DFT results

Compound, Theory, Remark, Barrier to pass through the sheet from where it lands [eV]
one titanium atom on a free-standing graphene sheet with a 21.8° tilt boundary of 5- and 7-membered carbon rings, HSE06+rVV10 on r2SCAN+rVV10 geometries, not checked against measurements; assumes that the spin changes freely, 5.10